Calculated properties

## low-density a-InGaZnO4 model with ρ = 5.24 g·cm⁻³, O atom (bonded to 3 In; 2.48 Å from the defect) at interstitial H (charge +1; as a hydroxyl; nearest metals Zn at 2.4 Å, In at 2.6 Å, Zn at 2.6 Å, Zn at 2.8 Å and In at 2.9 Å)
r²SCAN results
remark: such values missed their lab check; a learned potential made the glass
electric quadrupole coupling constant C_Q of the O-17 nucleus: 4.94 MHz
quadrupole asymmetry parameter η: 0.55